Calculated properties

We ran r2SCAN on zinc blende AlN with In on 16.7% of the cation sites (stress-free, one quasi-random Al40In8N48 cell) (remark: the same calculation in HSE06 missed its lab check) and found that its calculated VBM–CBM gap (counting any defect levels) is 3.19 eV.
When t-phase Hf0.5Zr0.5O2 (space group P42/nmc) with 6.25 cation% Ge (-2% biaxial strain relative to the polar phase's (001) plane, lowest-energy orientation for this phase, one Hf15Zr15Ge2O64 SQS cell) is calculated with r2SCAN (remark: not checked against measurements), the calculated VBM–CBM gap (counting any defect levels) is 4.77 eV.
When La,F-codoped monoclinic ZrO2 (P21/c) with La on 3.12% of cation sites and F on 1.56% of anion sites (fully relaxed, single Zr31LaO63F SQS) is calculated with HSE06 (remark: not checked against measurements), the calculated VBM–CBM gap (counting any defect levels) is 5.35 eV.
When tetragonal (P42/nmc) HfO2 with Ti on 6.25% of the cation sites (stress-free, one quasi-random Hf30Ti2O64 cell) is calculated with HSE06 on r²SCAN+rVV10 geometries (remark: not checked against measurements), the calculated VBM–CBM gap (counting any defect levels) is 5.18 eV.
We ran HSE06 on wurtzite GaN in which Mg replaces 2.08% of the cations and O replaces 2.08% of the anions (fully relaxed, single Ga47MgN47O SQS) (remark: this method missed its lab check) and found that its calculated VBM–CBM gap (counting any defect levels) is 3.19 eV.
We ran LDA on tetragonal (P42/nmc) Hf0.5Zr0.5O2 with Y on 6.25% of the cation sites and compensating vacancies on 1.56% of the O sites (clamped to the polar phase's (111) plane at +2% biaxial strain, in its own lowest orientation, one quasi-random Hf15Zr15Y2O63 cell) (remark: not checked against measurements; the tetragonal cell is distorted, and is tetragonal only on average) and found that its calculated VBM–CBM gap (counting any defect levels) is 3.92 eV.
We ran HSE06 on r²SCAN+rVV10 geometries on layered hexagonal Al0.83Sc0.17N doped with 12.5 cat% Y, held flat (fully relaxed, single Al34Sc8Y6N48 SQS) (remark: this method missed its lab check) and found that its calculated VBM–CBM gap (counting any defect levels) is 2.88 eV.
We ran HSE06 on r²SCAN+rVV10 geometries on P21/c monoclinic HfO2 with 12.5% Gd and 6.25% Ge cation-site substitution and 3.12% compensating O-site vacancies (fully relaxed, single Hf26Gd4Ge2O62 SQS) (remark: not checked against measurements; a more distorted form of the stress-free monoclinic phase is lower; 4f levels left out) and found that its calculated VBM–CBM gap (counting any defect levels) is 5.23 eV.
We ran HSE06 on r²SCAN+rVV10 geometries on polar orthorhombic (Pca21) HfO2 with Mo on 12.5% of the cation sites and compensating vacancies on 6.25% of the cation sites (stress-free, one quasi-random Hf26Mo4O64 cell, uniform polarization reversal through the tetragonal structure) (remark: the tetragonal structure is distorted) and found that its calculated VBM–CBM gap (at the transition state) is 3.09 eV.
We ran HSE06 on r²SCAN+rVV10 geometries on an anatase TiO2 supercell of 8 formula units with 2 Ti replaced by Y and 1 O vacancy (most stable arrangement identified, P1 cell fully relaxed at 0 GPa) (remark: not checked against measurements; the anatase cell is probably only metastable; the anatase cell is partly reconstructed) and found that its calculated VBM–CBM gap is 4.47 eV.
We ran HSE06 on r²SCAN+rVV10 geometries on an anatase TiO2 supercell of 12 formula units with 2 Ti replaced by Nd and 1 O vacancy (most stable arrangement identified, P1 cell fully relaxed at 0 GPa) (remark: not checked against measurements; the anatase cell is partly reconstructed; 4f levels left out) and found that its calculated VBM–CBM gap is 4.55 eV.
When a parallel heterobilayer of HfSe2 on GaSe with AbbA BcA stacking (stacking listed bottom to top, anions in uppercase, layers strained to a common in-plane lattice constant) is calculated with HSE06 on r²SCAN+rVV10 geometries (remark: not checked against measurements), the calculated VBM–CBM gap is 1.28 eV.